Simulation summary

compound & symmetry & case & theory & remark & result \\
\hline
(0001)-oriented β-Si3N4 with surface concentrations of 6.0 × 10¹⁴ NH2/cm² and 6.0 × 10¹⁴ NH/cm² & - & surface N atom (bonded to 2 H, and to Mo of the adsorbate; donating 2 H bonds to N; 1.0 Å above the adsorbate-free surface's top heavy atom) beside reacted MoF6 (split into F5H2MoN (with NH2 from the slab, with no bond to the surface) and F (on Si)), adsorbed at a surface density of 0.67 × 10¹⁴ per cm² & r²SCAN+rVV10 & other products may be lower & smallest bonded N–H distance 1.03 Å; d_max(N–H) 1.07 Å; N–Mo bond length to the adsorbate 1.87 Å; min. donated HB length (H···N) 1.69 Å \\
magnesium- and tungsten-codoped wurtzite GaN, with 37.5% and 12.5% of cation sites occupied, respectively & - & 0 GPa, Ga24Mg18W6N48 quasirandom supercell, single configuration & HSE06 & not checked against measurements & unit-cell dimension a 3.305 Å; lattice constant c 5.211 Å \\
amorphous indium zinc oxide with an atomic In:Zn ratio of 1:3 & - & Zn atom (neighbours O at 1.96, 1.96, 2.04 and 2.10 Å; H at 1.73 Å; nearest metal Zn at 2.85 Å; 1.73 Å from the defect) at interstitial H (charge 0; as H on metal; nearest metals Zn at 1.7 Å, Zn at 2.1 Å, Zn at 2.8 Å, Zn at 3.0 Å and Zn at 3.1 Å) & LAK on r²SCAN geometries & a learned potential made the glass; the structure isn't a minimum in HSE06; this form is never the stable one in HSE06 & s-orbital spin population in the atom's PAW sphere -0.009 electrons; np↑ − np↓ within the atomic PAW sphere 0.015 electrons; d-orbital spin population in the atom's PAW sphere 0.088 electrons \\
B-Ta2O5 & - & B-on-Ta substitution & HSE06 & this charge state isn't settled & nearest-neighbour B–O distance, charge state +4 1.46 Å; displacement of B from the lattice site in charge state +4 1.66 Å; nearest-neighbour B–O distance, charge state +3 1.36 Å; displacement of B from the lattice site in charge state +3 1.44 Å; nearest-neighbour B–O distance, charge state +1 1.43 Å; displacement of B from the lattice site in charge state +1 0.99 Å \\
clean TiN(100) surface & - & inhibitor layer of pivalic acid (bound by tBuCOOH → C5H9O2* + ½ H2), slab cell with a surface area of 1.78 nm² & r²SCAN+rVV10 & this method missed its lab check on layers' densities and losses; its electronic state is in doubt & reaction energy per added molecule from 0 to 0.6 per nm² -2.63 eV; reaction energy per added molecule from 0.6 to 1.1 per nm² -2.69 eV; reaction energy per added molecule from 1.1 to 1.7 per nm² -2.74 eV; reaction energy per added molecule from 1.7 to 2.2 per nm² -2.78 eV; reaction energy per added molecule from 2.2 to 2.8 per nm² -2.82 eV; reaction energy per added molecule from 2.8 to 3.4 per nm² -2.32 eV \\
dangling bond on a Si atom with two Si-Ge bonds and one Si-O bond near the interface of a HfO2/SiO2 gate stack on Si0.75Ge0.25(001) pseudomorphically strained to Si & - & 0.4 Å into the Si0.75Ge0.25 from interface 4, the lower (001) face of Si0.75Ge0.25 against SiO2, total charge +1, reaction: Si-H + H on an anion → bare Si + H2 & r²SCAN + transition-state theory with a kT/h prefactor & one path at one site in one model; the reactants have a lower arrangement; the same calculation in HSE06 missed its lab check & log10(kf/s⁻¹) with zero-point energy correction at 125 °C 6.1; log10(kf/s⁻¹) with zero-point energy correction at 400 °C 9.1 \\
pristine Mo(110) & - & ordered monolayer of the carboxylic acid C9H18O2 (R-COOH → RCOO* + ½ H2, R = octyl), 2-molecule cell, 4.09 molecules/nm² & rev-vdW-DF2 & this kind of calculation missed its lab check; a carboxylate has bent over, and binds through its carbon too & monolayer thickness d between the uppermost atoms of the uncoated substrate and of the molecules, neglecting H 9.2 Å \\
bare amorphous InGaZnO4 & - & reaction MoO2Cl2 → MoO2Cl* + Cl* (dissociative adsorption), 1.16 nm² cell & r²SCAN+rVV10 & one patch of a glass that a learned potential made & saddle-point distance R(Mo···O) of the bond formed in the reaction 2.21 Å; saddle-point distance R(Cl···Zn) of the bond formed in the reaction 2.73 Å; TS bond length of the scissile Mo-Cl bond 3.13 Å \\
Mg–I pair (neutral atoms, isolated) & - & head-on impact, CM-frame energies, lowest electronic state obtained & scalar-relativistic MP2 & not checked against measurements & closest-approach distance at 1000 eV 0.536 Å; closest-approach distance at 3000 eV 0.359 Å \\
Al in place of Hf paired with a vacancy of O at the 180° domain wall on (100) in polar orthorhombic (Pca21) HfO2 & - & with the tetragonal pattern reversed and the polar layers in register, charge +1, defect at (0, 0, 0) and (0.25, -0.25, 0.25) of the non-polar parent's cell, 3-fold O site, one defect per 51 Å² of wall & r²SCAN+rVV10 & not checked against measurements; the defect changes its form as the wall passes; a layer can be half reversed, so the wall's places are only nominal; the wall slides freely from some places; the wall is held partway through a step, so it depends on the defects' spacing; uncorrected for its images' field, which can attract the wall & E_bind (defect–wall, positive when attractive) 1.037 eV \\
the gas-phase dissociation BCl2(NMe3) → BCl(NMe3) + Cl & - & - & r²SCAN-D4//ωB97X-D3(BJ) & not checked against measurements & bond dissociation energy (BDE) at 0 K 4.68 eV \\
dissociation of adsorbed CCCC into 2 adsorbed C2 on the Si-terminated Mo3Si(110) surface & - & - & RPBE//rev-vdW-DF2 & - & activation barrier relative to the adsorbed reactant 1.07 eV \\
hydroxylated m-HfO2(-111) surface (OH coverage: 2.3 nm⁻² terminal, 2.3 nm⁻² bridging) & - & band of the antisymmetric C-F stretch of CF bonded to C and two F (mixed with the skeletal bend at C bonded to C and three F; the lower in wavenumber of 2 such; one mode per cell) at the reacting site after the step OH* + CF3COOH → O2CCF3* + H2O, A_cell = 1.3 nm² & rev-vdW-DF2 & the product may have lower forms & average length of the bonds undergoing the stretching vibration 1.359 Å \\
gas-phase electron-impact dissociative ionization e + TaH2F → TaHF⁺ + H + 2e & - & - & ωB97M-V//ωB97X-D3(BJ) & not checked against measurements & thermochemical threshold at 0 K 10.87 eV \\
Ta2AlC MAX phase & P63/mmc & r2SCAN structure & r²SCAN + Boltzmann transport with a constant relaxation time & this method missed its lab check on Hall coefficients for a constant mean free path; so anisotropic that a polycrystal's value can lie far from the mean & initial slope dρ_H/dB of the ordinary Hall resistivity for B ∥ a at 295 K (negative if electron-like) -4.26 ×10⁻¹⁰ m³/C; ordinary weak-field Hall coefficient at 295 K with the field along the c axis (negative for electron-like carriers) -0.426 ×10⁻¹⁰ m³/C; directional mean of the ordinary Hall coefficient for ωcτ ≪ 1 at 295 K (RH < 0 for electrons) -2.98 ×10⁻¹⁰ m³/C \\
bare CoSi2(111), ending in a Si-Co-Si trilayer & - & Si atom (in C8H21N2Si; bonded to H and 2 N, and to Co of the surface) of reacted SiH2(NHtBu)2 (split into C8H21N2Si (on Co and Si) and H (on Co and Si)), coverage 0.91 per nm² & RPBE ΔSCF on r²SCAN+rVV10 geometries & its lab check passed, but had no case like this; other products may be lower & Fermi-referenced Si 2p3/2 XPS binding energy calibrated to a single measured peak 100.33 eV; EB(Si 2p3/2) − EB(substrate Si 2p3/2) 0.83 eV \\
bare MgO(100) & - & C atom (bonded to 3 H and Si; one of 3 alike) of intact adsorbed SiMe3(NMe2), coverage 0.71 per nm² & PBEsol ΔSCF on r²SCAN+rVV10 geometries & its lab check passed, but had no case like this & C 1s binding energy (referenced to the vacuum level of the adsorbate-free surface, calibrated to one measured line) 289.21 eV \\
gas-phase ion-pair formation e⁻ + Ni(CO)3(py) → Ni(CO)2(py)⁻ + CO⁺ + e⁻ & - & py: pyridine & r²SCAN-D4//ωB97X-D3(BJ) & not checked against measurements & thermochemical threshold at 0 K 14.20 eV \\
amorphous indium gallium zinc oxide with an atomic ratio of In:Ga:Zn = 1:1:2 & - & Zn atom (bonded to 4 O; 3.95 Å from the defect) at interstitial H (charge -1; as H on metal; nearest metals Ga at 1.6 Å, Zn at 2.1 Å, Zn at 3.0 Å, In at 3.2 Å and Zn at 3.3 Å) & r2SCAN & not checked against measurements; a learned potential made the glass; usually not the lowest form at this charge; includes a lasting rearrangement of the glass; without the cell's charged background, about 0.2 eV higher per unit of positive charge; with the core hole its sign may differ & ΔEB(Zn 1s, initial state) with respect to the pristine-film Zn average 0.00 eV; Zn 1s binding energy shift in the initial-state approximation, relative to the same atom without the defect 0.01 eV \\
CoCl2(10-14) surface & - & reaction Co* + NMe3(g) → Co(NMe3)* at a top Co atom (originally bonded to 5 Cl), A = 1.49 nm² per surface cell & HSE06-D3(BJ)//r²SCAN+rVV10 & not checked against measurements & ligand uptake energy (negative = exothermic) -1.10 eV \\
amorphous In-Ga-Zn oxide (In:Ga:Zn = 1:2:1) & - & Zn atom (bonded to 5 O; 3.66 Å from the defect) at an O vacancy holding one H (charge -1; as H on metal; the missing O was bonded to 2 In and 1 Ga; nearest metals Ga at 1.6 Å, In at 1.9 Å, In at 2.3 Å, In at 3.2 Å and Zn at 3.3 Å) & LAK on r²SCAN geometries & such values missed their lab check; a learned potential made the glass; metals trap two of the electrons, and in HSE06 such forms are almost never as stable as charge +1 & ⁶⁷Zn NQCC (C_Q) -26.3 MHz \\
hydroxylated anatase TiO2 (001) facet with 4.7 singly coordinated OH groups per nm² & - & N atom (in C8H25HfN4; bonded to 2 C and Hf, and to Ti of the surface) of reacted Hf(NMe2)4 (turned into C8H25HfN4 (with H from the slab, on O and Ti)), adsorbed at a surface density of 0.78 × 10¹⁴ per cm² & r²SCAN ΔSCF on r²SCAN+rVV10 geometries & its lab check passed, but had no case like this; the real surface's full reconstruction is left out; other products may be lower & N 1s binding energy (referenced to the vacuum level of the adsorbate-free surface, calibrated to one measured line) 403.15 eV \\
hexagonal BN & - & Zn interstitial, atoms exchanged with reservoirs of the pure elements & r²SCAN+rVV10 with HSE06 band edges & a lower state may be missing; not checked against measurements & midgap formation energy 4.70 eV; favoured charge state with the Fermi energy at the middle of the band gap 0.00 e \\
Cr(CO)6 adsorbed on Si(111), with one H on each top Si atom & - & coverage 0.87 per nm², intact & r²SCAN+rVV10 & - & surface deformation energy 0.00 eV; deformation energy of the adsorbate 0.00 eV; adsorbate-surface interaction energy relative to the deformed fragments -0.27 eV; nonlocal dispersion contribution to the adsorption energy -0.25 eV \\